First-principles data

We ran HISS on a regular Si-Si bond with added 2 H near the interface of SiO2 on Si0.75Ge0.25(001) strained to Si (1.5 Å into the Si0.75Ge0.25 from interface 1) (remark: one site in one model; includes a wider rearrangement of the stack; its depth differs with its charge; not checked against measurements) and found that its Eb relative to 2 free H atoms (positive if bound), at fixed charge q = 0 is 3.96 eV, its energy gained on binding 2 isolated hydrogen atoms, Fermi level at the VBM of Si0.75Ge0.25 is 3.96 eV, its binding energy of 2 H atoms with respect to free atoms, positive for bound, Fermi level at the middle of the Si0.75Ge0.25 band gap is 3.96 eV and its binding energy relative to 2 free H atoms (positive if bound), Fermi level at the CBM of Si0.75Ge0.25 is 3.96 eV.
We ran hybrid DFT (HSE06) on V_O with 2 added H near the a-ZrO2/a-SiO2 interface (1.2 Å into the amorphous ZrO2 from interface 1) (remark: one site in one model; the defect moves or rebonds away from this site; a lower structure may be missing; the passivant doesn't stay bonded at the defect; a nearby site is lower; a lower state of another sort isn't counted; not checked against measurements) and found that its energy required to remove 2 H as free atoms, with EF at the VBM of amorphous ZrO2 is 10.01 eV and its energy released on binding 2 free H atoms, for EF at mid-gap of amorphous ZrO2 is 4.94 eV.
We ran hybrid DFT (HSE06) on the V_O + 2H defect close to the HfSiO4/Si(001) interface (0.4 Å into the amorphous HfSiO4 from interface 1, the upper (001) face of Si against HfSiO4) (remark: one site in one model; not checked against measurements) and found that its Eb relative to 2 free H atoms (positive if bound), at fixed charge q = +1 is 4.24 eV.
When a (V_O + 2H) defect near the interface of Al2SiO5 with the GaN(0001) substrate (0.8 Å into the amorphous Al2SiO5 from interface 1, the Ga face, (0001), of GaN against Al2SiO5) is calculated with DFT (r2SCAN) (remark: one site in one model; not checked against measurements), the binding energy relative to 2 free H atoms (positive if bound), Fermi level at the CBM of GaN is 5.38 eV.